DFT results

Crystal  Symmetry  Method  Magnetic moment per atom [Bohr magnetons per atom]
TaFe4Ru  F-43m  r²SCAN  1.8
Fe8Ni2Ge  C2/m  r²SCAN  2.1
TlBiMnF6  P-31c  r2SCAN+U  0.6
Ce2Ru2Al  Cmce  r²SCAN  0.1
monophosphate tungsten bronze W5O11(PO4)2  P21/c  r2SCAN+U  0.1
TiCoRhPt  Pmmm  r²SCAN  0.4
V12AlSn2Sb  Pmmm  r²SCAN  0.0
Zr6Pd5Zn  P-1  r²SCAN  0.0